Calculated properties

CaIrSn (space group Pnma)
functional: r2SCAN
calculated bandgap energy: 0.00 eV

Y3NTe3 (space group P21/c)
functional: HSE06
calculated bandgap energy: 1.82 eV